Computed values

formula & space group & functional & energy of formation [eV/atom] \\
\hline
Li2Ba3O4 & C2/c & DFT (r2SCAN) & -2.41 \\
NaTlO & P3m1 & DFT (r2SCAN) & -1.10 \\